1. SnGeSi2O8 (space group P3), at 8 GPa: PBEsol+D3(BJ) calculated min. direct gap 3.215 eV